Cr<sub>8</sub>Rh(101) slab (I4/mmm, #139), film thickness 10.8 Å | LDA | E<sub>vac</sub> − E<sub>F</sub>: 4.3 eV